Calculated properties

formula  space group  system  functional  result  expt.
Na2CuP  Cmcm  -  DD-r2SCANH with spin-orbit coupling  calculated electronic band gap 1.38 eV  -
Sc3Ga5O12  Ia-3d  (110) surface  DFT (r2SCAN)  surface energy per unit area 1.85 J/m²  -
TlYS2  R-3m  -  r2SCAN+rVV10  B0 53 GPa  -
orthorhombic NaAuP  Cmce, #64  -  r2SCAN+rVV10  formation enthalpy -0.39 eV atom⁻¹  -
hexagonal AlTe  P63/mmc, #194  -  strained cells' stresses (r2SCAN+rVV10)  longitudinal elastic constant supplied to AMSET 46 GPa  -
CsPbLaF6  P3  -  PBE0  calculated electronic band gap 7.37 eV  -
Os3Te8  R-3  -  r2SCAN+rVV10  mean atomic volume 24.6 Å³/atom  -
alpha-Bi2O3  -  -  hybrid DFT (HSE06)  formation enthalpy -1.11 eV atom⁻¹  formation enthalpy -137.8 kcal/mol